DFT results

With r2SCAN on HSE06 geometries, we obtain for a pair made of antisite boron on the nitrogen sublattice and antisite nitrogen on the boron sublattice in h-BN (at the measured lattice, charge +1, spin 1/2, about Cs symmetry, nucleus: N with 3 B at 1.44 to 1.50 Å, 2.65 Å from the atom with the most spin) a ¹⁴N nuclear quadrupole coupling constant of 0.21 MHz and a Voronoi atomic spin population ρ of 0.053 electrons.
Calculations on a pair made of a hafnium-on-aluminum substitution and a magnesium-on-aluminum substitution in wurtzite AlN in P6_3mc, no. 186 (charge -1, spin 1/2, about Cs symmetry, nucleus: N with 3 Al at 1.87 to 1.89 Å and 1 Hf at 2.12 Å, 2.12 Å from the atom with the most spin) with PBEsol on HSE06 geometries yield a ¹⁴N nuclear quadrupole coupling constant of 0.55 MHz and a Voronoi atomic spin population ρ of 0.046 electrons.
With r2SCAN on HSE06 geometries, we obtain for a pair made of a cadmium-on-gallium substitution and a native gallium interstitial in wurtzite GaN (charge +1, spin 1/2, about Cs symmetry, nucleus: N with 4 Ga at 1.93 to 1.99 Å, 1.93 Å from the atom with the most spin) (remark: this charge is never the stable one) a ¹⁴N nuclear quadrupole coupling constant of -1.45 MHz and a Voronoi atomic spin population ρ of 0.078 electrons.